formula, space group, theory, remark, enthalpy of mixing ΔH_mix from the I4/mmm end members YAg2Al2 and LaAg2Al2 [meV/atom]
La2YAg6Al6, Fmmm, TM, doubtful: it includes the strain energy of another functional's geometry, 0.393